| crystal | case | functional | remark | result |
|---|---|---|---|---|
| amorphous InGaZnO4 of low density (5.24 g/cm³) | Zn atom (bonded to 5 O at 1.96 to 2.27 Å), defect-free, quenched sample 1 | LAK on r²SCAN geometries | such values missed their lab check; a learned potential made the glass | ⁶⁷Zn quadrupole coupling constant (C_Q) -11.0 MHz |
| amorphous indium zinc oxide with an atomic In:Zn ratio of 1:1 | Zn atom (bonded to 4 O; 3.14 Å from the defect) at an O vacancy holding two H (charge 0; as two H on metals; the missing O was bonded to 2 In and 1 Zn; nearest metals Zn at 1.9 Å, In at 2.0 Å, In at 2.1 Å, In at 3.1 Å and In at 3.4 Å) | DFT-r2SCAN | such values missed their lab check; a learned potential made the glass; includes a lasting rearrangement of the glass | ⁶⁷Zn quadrupole coupling constant (C_Q) 29.1 MHz; asymmetry parameter η of the electric field gradient tensor 0.02 |
| amorphous gallium zinc oxide with an atomic Ga:Zn ratio of 1:2 | Zn atom (bonded to 4 O; 3.27 Å from the defect) at an O vacancy holding one H (charge +1; as H on metal; the missing O was bonded to 4 Zn; nearest metals Zn at 1.8 Å, Zn at 2.0 Å, Zn at 2.5 Å, Zn at 3.0 Å and Ga at 3.0 Å) | LAK on r²SCAN geometries | such values missed their lab check; a learned potential made the glass | ⁶⁷Zn quadrupole coupling constant (C_Q) 28.5 MHz |
| non-crystalline In–Ga–Zn oxide with [In]:[Ga]:[Zn] = 5:1:6 | Zn atom (bonded to 4 O; 2.61 Å from the defect) at an O vacancy holding one H (charge +1; as H on metal; the missing O was bonded to 2 In and 2 Zn; nearest metals Zn at 2.2 Å, In at 2.2 Å, Zn at 2.6 Å, Zn at 2.6 Å and In at 2.7 Å) | DFT-r2SCAN | such values missed their lab check; a learned potential made the glass | ⁶⁷Zn quadrupole coupling constant (C_Q) 16.6 MHz; asymmetry parameter η of the electric field gradient tensor 0.23 |
| amorphous In-Ga-Zn oxide (In:Ga:Zn = 1:2:1) | Zn atom (bonded to 4 O; 3.78 Å from the defect) at an O vacancy (charge 0; the missing O was bonded to 1 In, 2 Ga and 1 Zn; nearest metals Ga at 1.6 Å, In at 1.7 Å, Ga at 2.1 Å, Zn at 2.5 Å and Zn at 3.6 Å) | DFT-r2SCAN | such values missed their lab check; a learned potential made the glass | ⁶⁷Zn quadrupole coupling constant (C_Q) -22.7 MHz; asymmetry parameter η of the electric field gradient tensor 0.49 |
| non-crystalline In–Ga–Zn oxide with [In]:[Ga]:[Zn] = 1:3:6 | Zn atom (bonded to 4 O; to 5 O without the defect; 2.58 Å from the defect) at an O vacancy holding one H (charge -1; as H on metal; the missing O was bonded to 2 Ga and 2 Zn; nearest metals Ga at 1.3 Å, Zn at 1.8 Å, Zn at 2.0 Å, Zn at 3.1 Å and Ga at 3.6 Å) | DFT-r2SCAN | such values missed their lab check; a learned potential made the glass; metals trap two of the electrons, and in HSE06 such forms are almost never as stable as charge +1; includes a lasting rearrangement of the glass | ⁶⁷Zn quadrupole coupling constant (C_Q) 29.7 MHz; asymmetry parameter η of the electric field gradient tensor 0.34 |
| non-crystalline In–Ga–Zn oxide with [In]:[Ga]:[Zn] = 4:1:1 | Zn atom (bonded to 5 O at 1.89 to 2.18 Å), quenched structure 3, no defects | r²SCAN with semicore states | such values missed their lab check; a learned potential made the glass | ⁶⁷Zn quadrupole coupling constant (C_Q) -15.9 MHz |
| amorphous gallium zinc oxide with an atomic Ga:Zn ratio of 1:5 | Zn atom (bonded to 4 O at 1.94 to 2.03 Å), quenched structure 1, no defects | LAK on r²SCAN geometries | such values missed their lab check; a learned potential made the glass | ⁶⁷Zn quadrupole coupling constant (C_Q) -21.4 MHz |
| non-crystalline In–Ga–Zn oxide with [In]:[Ga]:[Zn] = 2:1:1 | Zn atom (bonded to 3 O and 1 H; to 4 O without the defect; 2.20 Å from the defect) at an O vacancy holding two H (charge 0; as two H on metals; the missing O was bonded to 2 In and 2 Zn; nearest metals Zn at 2.0 Å, In at 2.1 Å, In at 2.2 Å, Zn at 2.5 Å and Zn at 3.4 Å) | DFT-r2SCAN | such values missed their lab check; a learned potential made the glass | ⁶⁷Zn quadrupole coupling constant (C_Q) 53.5 MHz; asymmetry parameter η of the electric field gradient tensor 0.17 |
| amorphous In-Ga-Zn oxide (In:Ga:Zn = 1:1:4) | Zn atom (bonded to 3 O and 1 H; to 4 O without the defect; 1.73 Å from the defect) at an O vacancy holding two H (charge 0; as two H on metals; the missing O was bonded to 1 Ga and 2 Zn; nearest metals Zn at 1.8 Å, Zn at 1.9 Å, Ga at 2.4 Å, Zn at 3.3 Å and Ga at 3.3 Å) | HSE06 on r²SCAN geometries | such values missed their lab check; a learned potential made the glass | ⁶⁷Zn quadrupole coupling constant (C_Q) -16.2 MHz |
| non-crystalline In–Ga–Zn oxide with [In]:[Ga]:[Zn] = 1:1:2 | Zn atom (bonded to 4 O; 2.85 Å from the defect) at interstitial H (charge +1; as a hydroxyl; nearest metals Ga at 2.3 Å, Zn at 2.4 Å, Ga at 2.7 Å, Zn at 2.9 Å and Ga at 3.6 Å) | HSE06 on r²SCAN geometries | such values missed their lab check; a learned potential made the glass | ⁶⁷Zn quadrupole coupling constant (C_Q) 24.1 MHz |
| amorphous indium zinc oxide with an atomic In:Zn ratio of 1:2 | Zn atom (bonded to 5 O; to 4 O without the defect; 2.74 Å from the defect) at interstitial H (charge -1; as a hydroxyl; nearest metals Zn at 2.3 Å, Zn at 2.6 Å, Zn at 2.6 Å, Zn at 2.6 Å and Zn at 2.7 Å) | HSE06 on r²SCAN geometries | such values missed their lab check; a learned potential made the glass; it may ionize in a larger cell; metals trap two of the electrons, and in HSE06 such forms are almost never as stable as charge +1 | ⁶⁷Zn quadrupole coupling constant (C_Q) 20.7 MHz |
| non-crystalline In–Ga–Zn oxide with [In]:[Ga]:[Zn] = 1:3:2 | Zn atom (bonded to 4 O; to 5 O without the defect; 2.32 Å from the defect) at an O vacancy holding one H (charge -1; as H on metal; the missing O was bonded to 1 In, 1 Ga and 2 Zn; nearest metals Zn at 1.4 Å, Ga at 1.6 Å, Zn at 2.3 Å, In at 2.4 Å and Ga at 3.4 Å) | LAK on r²SCAN geometries | such values missed their lab check; a learned potential made the glass; it may ionize in a larger cell; metals trap two of the electrons, and in HSE06 such forms are almost never as stable as charge +1 | ⁶⁷Zn quadrupole coupling constant (C_Q) 28.3 MHz |
| non-crystalline In–Ga–Zn oxide with [In]:[Ga]:[Zn] = 3:1:2 | Zn atom (bonded to 4 O at 1.95 to 2.10 Å), quenched structure 3, no defects | DFT-r2SCAN | such values missed their lab check; a learned potential made the glass | ⁶⁷Zn quadrupole coupling constant (C_Q) 27.9 MHz; asymmetry parameter η of the electric field gradient tensor 0.37 |
| amorphous In-Zn oxide (In:Zn = 1:3) | Zn atom (bonded to 3 O; to 4 O without the defect; 1.81 Å from the defect) at an O vacancy (charge 0; the missing O was bonded to 1 In and 3 Zn; nearest metals Zn at 1.8 Å, Zn at 1.8 Å, Zn at 1.8 Å, In at 2.2 Å and Zn at 3.1 Å) | DFT-r2SCAN | such values missed their lab check; a learned potential made the glass; includes a lasting rearrangement of the glass | ⁶⁷Zn quadrupole coupling constant (C_Q) 16.5 MHz; asymmetry parameter η of the electric field gradient tensor 0.60 |
| non-crystalline In–Ga–Zn oxide with [In]:[Ga]:[Zn] = 2:1:2 | Zn atom (bonded to 6 O; to 5 O without the defect; 3.66 Å from the defect) at an O vacancy (charge 0; the missing O was bonded to 1 In and 2 Ga; nearest metals Ga at 1.2 Å, In at 1.9 Å, Ga at 2.1 Å, Ga at 3.3 Å and Zn at 3.4 Å) | HSE06 on r²SCAN geometries | such values missed their lab check; a learned potential made the glass; it may ionize in a larger cell | ⁶⁷Zn quadrupole coupling constant (C_Q) 17.4 MHz |
| amorphous In-Ga-Zn oxide (In:Ga:Zn = 1:4:1) | Zn atom (bonded to 5 O; 2.82 Å from the defect) at interstitial H (charge +1; as a hydroxyl; nearest metals Ga at 2.3 Å, Zn at 2.5 Å, Ga at 2.5 Å, Ga at 2.5 Å and Zn at 2.8 Å) | DFT-r2SCAN | such values missed their lab check; a learned potential made the glass | ⁶⁷Zn quadrupole coupling constant (C_Q) -16.9 MHz; asymmetry parameter η of the electric field gradient tensor 0.68 |
| amorphous In-Ga-Zn oxide (In:Ga:Zn = 2:1:3) | Zn atom (bonded to 4 O at 1.95 to 2.06 Å) (the higher in coupling of 2 such), defect-free, quenched sample 1 | HSE06 on r²SCAN geometries | such values missed their lab check; a learned potential made the glass | ⁶⁷Zn quadrupole coupling constant (C_Q) 26.9 MHz |
| non-crystalline In–Ga–Zn oxide with [In]:[Ga]:[Zn] = 4:2:3 | Zn atom (bonded to 4 O at 1.93 to 2.01 Å), quenched structure 1, no defects | LAK on r²SCAN geometries | such values missed their lab check; a learned potential made the glass; the sign means little, as η is near 1 | ⁶⁷Zn quadrupole coupling constant (C_Q) 14.1 MHz |
| non-crystalline In–Ga–Zn oxide with [In]:[Ga]:[Zn] = 2:2:1 | Zn atom (bonded to 4 O; 3.46 Å from the defect) at interstitial H (charge -1; as H on metal; nearest metals Zn at 1.7 Å, Ga at 1.7 Å, Ga at 3.1 Å, Ga at 3.4 Å and Zn at 3.5 Å) | LAK on r²SCAN geometries | such values missed their lab check; a learned potential made the glass; usually not the lowest form at this charge | ⁶⁷Zn quadrupole coupling constant (C_Q) 32.0 MHz |